Calculations on the reaction O-H* + MoO2Cl2 → O-MoO2Cl* + HCl at a full inhibitor layer of pivalic acid (bound by tBuCOOH + OH* → C5H9O2* + H2O; 2.8 per nm²) on amorphous SiO2 surface with an OH density of 4.1 nm⁻² (10 Pa gas pressure, 1.45 nm² cell) with transition-state theory on ωB97M-V//r2SCAN+rVV10 (remark: not checked against measurements; one patch of a glass that a learned potential made; the slab has a lower form; with estimated vibrations) yield a log₁₀ of the net reaction rate per surface site (s⁻¹) at 250 °C, side reactions ignored of -0.5, a log₁₀ of the net reaction rate per surface site (s⁻¹) at 400 °C, side reactions ignored of -0.6 and a log₁₀ of the net reaction rate per surface site (s⁻¹) at 550 °C, side reactions ignored of -0.6.

With transition-state theory on HSE06-D3(BJ)//r2SCAN+rVV10, we obtain for the reaction N-H* + HfCp(NMe2)3 → N-Hf(C5H5)(NMe2)2* + HNMe2 (HfCp(NMe2)3 = (cyclopentadienyl)tris(dimethylamido)hafnium) on amorphous Si3N4 with 4.3 F and 4.3 NH per nm² (1.16 nm² cell, gas at 10 Pa) (remark: r2SCAN+rVV10 missed its lab check on sticking probabilities; crowded by its periodic images; its edge-sharing tetrahedra may be unusually reactive; one patch of a glass that a learned potential made; other bonds change too; the adsorbed molecule has a nearly broken bond; the slab has a lower form) a log₁₀ of the net reaction rate per surface site (s⁻¹) at 150 °C, side reactions ignored of 0.1, a log₁₀ of the net reaction rate per surface site (s⁻¹) at 250 °C, side reactions ignored of -1.1, a log₁₀ of the net reaction rate per surface site (s⁻¹) at 350 °C, side reactions ignored of -1.8 and a log₁₀ of the net reaction rate per surface site (s⁻¹) at 450 °C, side reactions ignored of -2.4.